r2SCAN gives volume diffusion of zirconium in rhodium (remark: this method missed its lab check) a ΔE$_{sub}$ of Zr relative to the most stable Zr state there of 0.00 eV and an energy of the Zr_Rh–V_Rh pair relative to the most stable Zr state there of 1.65 eV.